Computed values

amorphous SiO2 surface bearing 4.1 OH groups per nm², PH3 adsorbed, 1.45 nm² cell by HSE06-D3(BJ)//r2SCAN+rVV10 (remark: not checked against measurements; one patch of a glass that a learned potential made; the slab has a lower form) -> energy of molecular adsorption, with negative values meaning bound -0.56 eV
pristine Ru(0001), (1,3-cyclohexadiene)(p-cymene)ruthenium adsorbed on a full inhibitor layer of acetic acid (bound by AcOH → C2H3O2* + ½ H2; 7.6 per nm²), less one molecule per cell,, 1.57 nm² cell by r2SCAN+rVV10 (remark: not checked against measurements) -> energy of molecular adsorption, with negative values meaning bound -0.58 eV
NH2/NH-terminated amorphous Si3N4 (4.3 NH2/nm², 4.3 NH/nm²), Mo(CO)6 adsorbed on a full inhibitor layer of butylamine (bound by BuNH2 → C4H11N*; 1.7 per nm²), less one molecule per cell,, 1.16 nm² cell by optB88-vdW//r2SCAN+rVV10 (remark: not checked against measurements; one patch of a glass that a learned potential made; the slab has a lower form) -> energy of molecular adsorption, with negative values meaning bound -0.77 eV
amorphous HfO2 surface bearing 6.7 OH groups per nm², (cyclopentadienyl)tris(dimethylamido)hafnium adsorbed on a full inhibitor layer of acetic acid (bound by AcOH + OH* → C2H3O2* + H2O; 6.7 per nm²), 1.19 nm² cell by r2SCAN+rVV10 (remark: not checked against measurements; one patch of a glass that a learned potential made) -> energy of molecular adsorption, with negative values meaning bound -0.96 eV
pristine Cu(111), bis(ethylcyclopentadienyl)ruthenium adsorbed on a full inhibitor layer of butanethiol (bound by BuSH → C4H9S* + ½ H2; 6.1 per nm²), 1.48 nm² cell by optB88-vdW//r2SCAN+rVV10 (remark: not checked against measurements) -> energy of molecular adsorption, with negative values meaning bound -0.65 eV
pristine W(110), Mo(CO)6 adsorbed on a full inhibitor layer of trimethoxy(propyl)silane (bound by Si(nPr)(OMe)3 → SiC5H13O2* + CH2O* + ½ H2; 2.0 per nm²), 1.48 nm² cell by r2SCAN+rVV10 (remark: not checked against measurements) -> energy of molecular adsorption, with negative values meaning bound -0.63 eV
amorphous Al2O3 surface bearing 7.2 OH groups per nm², MoOCl4 adsorbed on a full inhibitor layer of butylphosphonic acid (bound by BuPO3H2 + OH* → PC4H10O3* + H2O; 5.4 per nm²), less one molecule per cell,, 1.11 nm² cell by optB88-vdW//r2SCAN+rVV10 (remark: not checked against measurements; includes a rearrangement of the surface; one patch of a glass that a learned potential made; the reference layer relaxed to a lower form; the slab has a lower form) -> energy of molecular adsorption, with negative values meaning bound -1.10 eV
pristine Mo(110), bis(ethylbenzene)molybdenum adsorbed on a full inhibitor layer of acetylacetone (enol) (bound by Hacac → C5H7O2* + ½ H2; 3.3 per nm²), less one molecule per cell,, 1.54 nm² cell by optB88-vdW//r2SCAN+rVV10 (remark: not checked against measurements) -> energy of molecular adsorption, with negative values meaning bound -1.11 eV
clean TiN (100) facet, MoO2Cl2 adsorbed on a full inhibitor layer of 3-hexyne (bound by hexyne → C6H9* + ½ H2; 2.8 per nm²), less one molecule per cell,, 1.78 nm² cell by rev-vdW-DF2//r2SCAN+rVV10 (remark: not checked against measurements; its electronic state is in doubt) -> energy of molecular adsorption, with negative values meaning bound -3.55 eV